Task: estimate the rev-vdW-DF2 result for PtSn2Zr2Se10 in P3m1, no. 156.
Answer: formation energy -0.8 eV/atom